DFT results

| Formula | Symmetry | Theory | Remark | Total magnetic moment per area of an isolated single layer [μB per nm²] |
|---|---|---|---|---|
| rhombohedral TbOCl | R-3m | r2SCAN+rVV10 | 4f moments left out | 0 |